* Cu2Ti0.75La0.25In [Fm-3m], disordered solid solution: r²SCAN mean nearest neighbour distances (Cu–Ti) 2.71 Å, mean nearest neighbour distances (Cu–La) 2.92 Å
* Ta2W2O11 [R-3m], (0001) surface, ending in O over W, from the bulk band edges: r2SCAN+rVV10 electron affinity 5.95 eV
* Sr2MgBiSb [Cmc21], (010) surface, ending in Sr over Sb, from the bulk band edges: r2SCAN+rVV10 ionization energy 3.25 eV
* 2H-WSe2, tungsten-site arsenic (As(W)): HSE (remark: further charges may be stable) zero phonon line (electron capture at charge 0) 0.96 eV, relaxation energy (electron capture at charge 0) 0.03 eV, emission peak if radiative (electron capture at charge 0) 0.93 eV, emission width at 300 K (electron capture at charge 0) 0.09 eV
* ScVO4 [Cmcm], Sc vacancy: HSE (remark: further charges may be stable) transition level above valence band (+2/+1) 0.96 eV, transition level below conduction band (+2/+1) 3.67 eV, transition level above valence band (+1/0) 1.37 eV, transition level below conduction band (+1/0) 3.26 eV, transition level above valence band (0/-1) 1.38 eV, transition level below conduction band (0/-1) 3.25 eV
* (001) tetragonal LaRhC2 surface [P4_1], terminated by half a layer of La over Rh: r²SCAN work function 2.26 eV
* orthorhombic BeSnAsP [I2_12_12_1], neutral arsenic monovacancy (V(As)), As-rich: r²SCAN formation energy 2.02 eV
* (001) tetragonal Sr3YMg4 surface [P4/mmm], terminated by Mg over Sr and, on the other side, terminated by Sr over Mg and Y: r²SCAN mean surface energy 0.63 J/m², mean tensile surface stress averaged over directions 0.7 N/m
* (10-10) trigonal Na14Mn2O9 surface [P-3], terminated by Na2MnO2 over NaO, from the bulk band edges: HSE ionization energy 3.35 eV
* chalcopyrite CuGaSe2, selenium monovacancy (V(Se)): r2SCAN with HSE06 band edges transition level above valence band (+2/0) 0.12 eV, transition level below conduction band (+2/0) 1.22 eV, transition level above valence band (0/-1) 1.09 eV, transition level below conduction band (0/-1) 0.26 eV, transition level above valence band (-1/-2) 1.34 eV, transition level below conduction band (-1/-2) 0.01 eV
* triclinic CeHf7O16 [P1], neutral hafnium monovacancy (V(Hf)), site 1a at 0.54 0.52 0.45, Hf-rich: r²SCAN formation energy 14.75 eV
* Mo0.75V2.25Ge [Pm-3n], disordered solid solution: r²SCAN volume 13.7 Å³/atom
* orthorhombic SrBiO2Br [Cmcm], bismuth-site lead (Pb(Bi)): HSE transition level above valence band (+1/0) 0.67 eV, transition level below conduction band (+1/0) 3.58 eV, transition level above valence band (0/-1) 1.07 eV, transition level below conduction band (0/-1) 3.19 eV
* orthorhombic InAlN2 [Pmc2_1], Al–In exchange defect, charge: 0: r²SCAN energy to exchange two nearby atoms 0.32 eV
* zinc-blende GaAs [F-43m], Si on As's site next to a vacancy of Ga: HSE (remark: Si_As–v_Ga(0) can rearrange into a lower defect; Si_As–v_Ga can rearrange into a lower defect) net spin moment (charge 0) 0 μB
* Zr2TaRu5Si2 [P4/mbm], dilute Ni solute: r²SCAN (remark: it replaces Ru; with a chemical potential of -0.37 eV for the replaced atom) heat of solution from its element -0.10 eV